Calculated properties

## vanadium molybdenum sulfide V₂MoS₆ (C2/m, #12)
r2SCAN results
remark: The state that began with all its spins parallel has moments of quite other sizes, and lies 10 meV per spin above this order in r2SCAN+rVV10, which is far less than in the model. So its spins don't follow the model, and none of these values can be relied on
AFM ordering temperature (TN): 125 K
paramagnetic Curie–Weiss temperature: 34 K
spin-wave velocity vsw (maximum): 91 km/s
slowest spin-wave velocity vsw: 24 km/s

## Mg₅Au₃In intermetallic (P6₃/mcm, #193), 197Au Mössbauer parameters
r2SCAN results
quadrupole splitting ΔEQ of Au: 1.32 mm/s
electric field gradient Vzz at Au: 10.8 ×10²¹ V/m²
ηQ(Au): 0.99

## Hf₂N₂S (P3̄m1, #164), Nb at the Hf position
r²SCAN with HSE06 band edges results
(+/0) donor level below the conduction band: 0.01 eV

## barium tetragermanate (P321, #150), C at the O position, Wyckoff site 6g, x = 0.25, y = 0.51, z = 0.33
r²SCAN with HSE06 band edges results
remark: further charges may be stable; The perfect crystal gains by a distortion that a defect or a carrier set off in another calculation, so it is probably unstable at 0 K, and these numbers are for the undistorted form
(0/−) acceptor level below the conduction band: 1.06 eV

## dimanganese nitride (Cmcm, #63)
r2SCAN results
logarithmic derivative of the magnetic moment with respect to volume: 0.74
modulus of hydrostatic compression: 116 GPa

## GaC₄N₂H₄Cl₃ (C2/c, #15), p-type carriers
r²SCAN + SOC results
maximum S²σ/τ at 300 K: 14 ×10¹⁰ W/(m K² s)
maximum S²σ/τ at 600 K: 15 ×10¹⁰ W/(m K² s)
maximum S²σ/τ at 900 K: 14 ×10¹⁰ W/(m K² s)

## Ti(PO4)F (C2/c)
r2SCAN results
rms vibrational amplitude of O in the a direction at 298 K: 0.092 Å
rms displacement of O along the b axis at 298 K: 0.088 Å
√⟨u_c²⟩ of O at 298 K: 0.093 Å
rms vibrational amplitude of F in the a direction at 298 K: 0.108 Å
rms displacement of F along the b axis at 298 K: 0.099 Å
√⟨u_c²⟩ of F at 298 K: 0.107 Å

## NASICON-type RbSn₂(PO₄)₃, Sn self-interstitial, in the growth limit that most favours this defect
r²SCAN with HSE06 band edges results
remark: further charges may be stable
formation energy at the VBM for charge state +1: 0.24 eV

## V2WAl (P4/mmm)
r2SCAN results
E_hull: 51 meV/atom

## K3Tm3NpS8 (R-3m)
r²SCAN+rVV10 results
remark: 4f levels left out
formation energy with SOC: -2.120 eV per atom

## manganese gallium niobium oxide MnGaNbO₆ (P4₂nm, #102)
r²SCAN+U results
√⟨u_c²⟩ of O at 298 K: 0.064 Å
O RMS displacement ⊥ c at 298 K: 0.072 Å

## ZnMnO(PO₄) (C2/c, #15)
r²SCAN+U shifted to the HSE06 gap results
direct absorption edge (α = 10 μm⁻¹): 4.26 eV